rhombohedral Ba2SrPt9 intermetallic in R-3m was studied in r2SCAN, where its average Bader volume per Ba atom equals 21.6 Å^3, its average Bader volume per Sr atom equals 17.3 Å^3 and its average Bader volume per Pt atom equals 20.0 Å^3.

Within r2SCAN, tetragonal TiPd12In3 intermetallic in P4/mmm is found to have an average Bader volume per Ti atom of 9.6 Å^3, an average Bader volume per Pd atom of 16.4 Å^3 and an average Bader volume per In atom of 14.6 Å^3.

Within r2SCAN, rhombohedral Al2PbSb2O7 in R32 is found to have an average Bader volume per Pb atom of 23.2 Å^3, an average Bader volume per Al atom of 3.5 Å^3, an average Bader volume per Sb atom of 22.7 Å^3 and an average Bader volume per O atom of 17.1 Å^3.

Mg14MnFeO16 in P4/mmm was studied in r2SCAN+U, where its average Bader volume per Mg atom equals 4.5 Å^3, its average Bader volume per Mn atom equals 9.0 Å^3, its average Bader volume per Fe atom equals 9.0 Å^3 and its average Bader volume per O atom equals 13.9 Å^3.

Within r2SCAN+rVV10, monoclinic BiBa6Se2At3 in C2/m is found to have an average Bader volume per Ba atom of 31.1 Å^3, an average Bader volume per Bi atom of 59.3 Å^3, an average Bader volume per Se atom of 44.0 Å^3 and an average Bader volume per At atom of 57.5 Å^3.

Within r2SCAN, tetragonal Co2FeSi (cobalt iron silicide) in P4/mmm is found to have an average Bader volume per Co atom of 11.3 Å^3, an average Bader volume per Fe atom of 10.3 Å^3 and an average Bader volume per Si atom of 11.0 Å^3.

monoclinic C10H14 in P2_1/c was studied in r2SCAN+rVV10, where its average Bader volume per C atom equals 10.4 Å^3 and its average Bader volume per H atom equals 6.9 Å^3.

Within r2SCAN, tetragonal VW4Cr5 intermetallic in P4/mmm is found to have an average Bader volume per V atom of 11.2 Å^3, an average Bader volume per W atom of 16.7 Å^3 and an average Bader volume per Cr atom of 11.3 Å^3.